Simulation summary

We ran HSE06@PBE on Al3Ta3N8 (space group P-6) and found that its calculated smallest direct gap is 3.098 eV.